Calculated properties

Compound  Symmetry  Case  Method  Remark  Result  measured
Hf3Ru2Ir  P4/mmm  neutral Ru_{Ir} defect, 24-atom cell, μi = μi(pure element)  revTPSS  doubtful: it includes the strain energy of another functional's geometry  formation energy 0.19 eV  -
MgCd2ZnSe4  P3m1  P_{Se} defect (next to 3 Mg and 1 Zn), 1/16 substitution  r²SCAN  doubtful: the moment doesn't fit the electron count, so bands are partly filled on this k-mesh  calculated largest eigenvalue gap in the neighborhood of the Fermi level 1.400 eV; calculated E_LUMO − E_HOMO 0.000 eV  -
(100) Ag2AlF5 surface  Immm  9.2-Å-thick slab  SOGGA  -  E_vac − E_CBM 4.60 eV  -
AuSnSb2  I-42d  Si_{Sn} defect, 1/8 substitution  GGA-PBEsol  -  average DOS within approximately ±0.4 eV of the Fermi level 0.434 states/eV per atom  -
YPdGe2  Cmcm  -  GGA-PBEsol  -  atomic volume 18.9 Å3/atom  -
Ta2Rh5Ni  Pbam  -  SG4  -  average DOS within approximately ±0.4 eV of the Fermi level 0.654 states/eV per atom  -
Ca3PtZn8  R-3m  -  BEEF-vdW  -  average DOS within approximately ±0.4 eV of the Fermi level 0.433 states/eV per atom  -
B6P5Sb  Cm  -  DD-r2SCANH  -  calculated largest eigenvalue gap in the neighborhood of the Fermi level 1.198 eV; calculated E_LUMO − E_HOMO 1.198 eV  -
Nb6CN2  -  (10-10) thin film, roughly 9 angstroms thick, using the ordered phase's crystallographic axes, outermost niobium atoms replaced by tantalum  GGA-PBEsol  -  average distance from each atom to its closest neighbor 2.096 Å; thickness excluding van der Waals radii 7.667 Å; nearest-neighbor distance between a substituted site and the rest of the film 1.994 Å  -
Rb2I2Cl11F  Cm  far pair  HSE  doubtful: the cells may differ in a second way, such as a distortion that only some of them made, so their differences needn't come from the stated change  calculated largest eigenvalue gap in the neighborhood of the Fermi level 2.883 eV; calculated E_LUMO − E_HOMO 2.883 eV  -
Mn3Co  Fm-3m  -  HSE  -  average DOS within approximately ±0.2 eV of the Fermi level 0.604 states/eV per atom; spin polarization near the Fermi level -64.85 %; max. atomic spin moment ms 4.034 μ_B  -
tetragonal SrHfO3  I4/mcm  Te_{Hf} defect, with 12.5% tellurium  DD-r2SCANH  doubtful: the cell's symmetry or starting geometry may have kept it from a lower structure  calculated largest eigenvalue gap in the neighborhood of the Fermi level 4.209 eV; calculated E_LUMO − E_HOMO 4.209 eV  undoped SrHfO3 (cubic perovskite, Pm-3m): band gap = 6.1 eV